Computed values

orthorhombic GaO2H(100)/cubic CdSe(110) heterointerface / r2SCAN+rVV10 with HSE06 band edges / valence offset (film less substrate) -2.54 eV / conduction offset (film less substrate) 1.59 eV
rhombohedral KHoS2(10-14)/cubic BaSnO3(100) heterointerface / r2SCAN+rVV10 with HSE06 band edges (remark: 4f levels left out) / valence offset (film less substrate) 2.05 eV / conduction offset (film less substrate) 2.64 eV
trigonal MgI2(0001)/orthorhombic KCuO2(110) heterointerface / r2SCAN+rVV10 with HSE06 band edges / valence offset (film less substrate) -1.16 eV / conduction offset (film less substrate) 0.0371 eV
cubic KCl(100)/chalcopyrite AgGaTe2(110) heterointerface, fit 2 / r2SCAN+rVV10 with HSE06 band edges / valence offset (film less substrate) -2.93 eV / conduction offset (film less substrate) 2.60 eV
cubic Si(111)/cubic C(111) heterointerface / r2SCAN+rVV10 with HSE06 band edges / valence offset (film less substrate) 0.936 eV / conduction offset (film less substrate) -3.25 eV; vs expt.: C on Si: Schottky barrier for holes = 0.45 eV (298 K, mechanically exfoliated graphene contact, p-type Si, approximate), Schottky barrier for electrons = 0.52 eV (single crystal, graphene contact on flat n-type Si, zero bias, ideality factor 3.9, interfacial insulating layer likely, Richardson plot)
hexagonal SrAs(10-10)/tetragonal CuGaSe2(101) heterointerface / r2SCAN+rVV10 with HSE06 band edges / valence offset (film less substrate) 0.0640 eV / conduction offset (film less substrate) -0.728 eV
tetragonal SnO(001)/trigonal HfS2(0001) heterointerface / r2SCAN+rVV10 with HSE06 band edges / valence offset (film less substrate) 1.17 eV / conduction offset (film less substrate) -0.430 eV
antiferroelectric PbZrO3(100)/tetragonal Bi2OS2(001) heterointerface / r2SCAN+rVV10 with HSE06 band edges / valence offset (film less substrate) -0.141 eV / conduction offset (film less substrate) 2.45 eV
cubic CaF2(111)/β-TeO3(0001) heterointerface, fit 2 / r2SCAN+rVV10 with HSE06 band edges / valence offset (film less substrate) 1.13 eV / conduction offset (film less substrate) 7.47 eV
P-1 Te3SeO8(001) on P42/mnm SnO2(100) / r2SCAN+rVV10 with HSE06 band edges / valence offset (film less substrate) 1.02 eV / conduction offset (film less substrate) 2.08 eV
antifluorite K2S(110)/tetragonal CuInSe2(101) heterointerface / r2SCAN+rVV10 with HSE06 band edges / valence offset (film less substrate) -1.30 eV / conduction offset (film less substrate) 1.31 eV
cubic BeS(110)/rhombohedral Al2O3(0001) heterointerface, fit 3 / r2SCAN+rVV10 with HSE06 band edges / valence offset (film less substrate) 2.04 eV / conduction offset (film less substrate) -2.08 eV
cubic RbI(100)/cubic Si(110) heterointerface, fit 2 / r2SCAN+rVV10 with HSE06 band edges / valence offset (film less substrate) -1.91 eV / conduction offset (film less substrate) 1.58 eV
I4/mmm Sr2ZnN2(001) on Pnma SrH2(001), fit 2 / r2SCAN+rVV10 with HSE06 band edges / valence offset (film less substrate) 1.96 eV / conduction offset (film less substrate) -0.632 eV
rhombohedral Ga2O3(10-11)/cubic YN(100) heterointerface / r2SCAN+rVV10 with HSE06 band edges / valence offset (film less substrate) -2.38 eV / conduction offset (film less substrate) 1.19 eV
tetragonal Bi2O2Se(101)/ε-GaSe(0001) heterointerface / r2SCAN+rVV10 with HSE06 band edges / valence offset (film less substrate) 0.668 eV / conduction offset (film less substrate) -0.164 eV
tetragonal LaCuOSe(100)/cubic GaAs(110) heterointerface / r2SCAN+rVV10 with HSE06 band edges / valence offset (film less substrate) -0.321 eV / conduction offset (film less substrate) 0.997 eV
trigonal BeF2(10-10)/rhombohedral Al2O3(01-12) heterointerface / r2SCAN+rVV10 with HSE06 band edges / valence offset (film less substrate) -3.09 eV / conduction offset (film less substrate) -0.222 eV
cubic ZnSe(100)/monoclinic Ba2ZnO3(001) heterointerface / r2SCAN+rVV10 with HSE06 band edges / valence offset (film less substrate) 1.18 eV / conduction offset (film less substrate) -0.944 eV
trigonal GeO2(10-11)/rhombohedral B(11-20) heterointerface / r2SCAN+rVV10 with HSE06 band edges / valence offset (film less substrate) -5.16 eV / conduction offset (film less substrate) -1.78 eV
monoclinic BaBiO3(001)/4H SiC(0001)A heterointerface / r2SCAN+rVV10 with HSE06 band edges / valence offset (film less substrate) 1.29 eV / conduction offset (film less substrate) -1.27 eV
cubic Rb2TeCl6(100)/cubic MgTe2(100) heterointerface / r2SCAN+rVV10 with HSE06 band edges / valence offset (film less substrate) -1.76 eV / conduction offset (film less substrate) -0.431 eV
C2/m In2Si2O7(110) on R-3m NaErS2(10-11), fit 2 / r2SCAN+rVV10 with HSE06 band edges (remark: 4f levels left out) / valence offset (film less substrate) -2.35 eV / conduction offset (film less substrate) -0.712 eV
cubic SrSe(100)/rhombohedral RbSmO2(0001) heterointerface / r2SCAN+rVV10 with HSE06 band edges (remark: 4f levels left out) / valence offset (film less substrate) -2.01 eV / conduction offset (film less substrate) -3.95 eV